First-principles data

Crystal, Symmetry, System, Theory, Remark, Result
HfO₂ (hafnia), P4₂/nmc, cobalt incorporated on the hafnium sublattice (Co_{Hf}), DD-RSH-CAM, -, "dNN(Co–O) at q = +7 1.83 angstrom; distance of the Co atom from the lattice site, charge +7 0.56 angstrom; dNN(Co–O) at q = +4 1.89 angstrom; distance of the Co atom from the lattice site, charge +4 0.44 angstrom; dNN(Co–O) at q = -1 1.89 angstrom; distance of the Co atom from the lattice site, charge -1 0.05 angstrom"
HfZrO₄ (HZO), P-1, "cobalt incorporated on the zirconium sublattice (Co_{Zr}), ordered phase of the alloy", DD-RSH-CAM, -, "dNN(Co–O) at q = +1 1.87 angstrom; distance of the Co atom from the lattice site, charge +1 0.36 angstrom; dNN(Co–O) at q = 0 1.93 angstrom; distance of the Co atom from the lattice site, charge 0 0.12 angstrom; dNN(Co–O) at q = -1 1.87 angstrom; distance of the Co atom from the lattice site, charge -1 0.22 angstrom"
Pb2ZrTiO6, R3m, Co on Zr's site, hybrid DFT (HSE06), this charge state isn't settled, "dNN(Co–O) at q = -3 2.14 angstrom; distance of the Co atom from the lattice site, charge -3 0.20 angstrom"
rhombohedral perovskite LAO, -, cobalt incorporated on the aluminum sublattice (Co_{Al}), DFT (r2SCAN), -, "dNN(Co–O) at q = +2 1.86 angstrom; distance of the Co atom from the lattice site, charge +2 0.00 angstrom; dNN(Co–O) at q = +1 1.88 angstrom; distance of the Co atom from the lattice site, charge +1 0.00 angstrom; dNN(Co–O) at q = 0 1.92 angstrom; distance of the Co atom from the lattice site, charge 0 0.00 angstrom"
Zn₂SnO₄ (zinc orthostannate), P4₁22, cobalt at an interstitial site (Coᵢ), DFT (r2SCAN), the guest may have taken a host atom's site, dNN(Co–O) at q = +4 1.87 angstrom; dNN(Co–O) at q = +3 1.91 angstrom; dNN(Co–O) at q = +2 2.05 angstrom
hexagonal lanthana, -, cobalt incorporated on the lanthanum sublattice (Co_{La}), DFT (r2SCAN), this charge state isn't settled, "dNN(Co–O) at q = -4 1.88 angstrom; distance of the Co atom from the lattice site, charge -4 1.38 angstrom"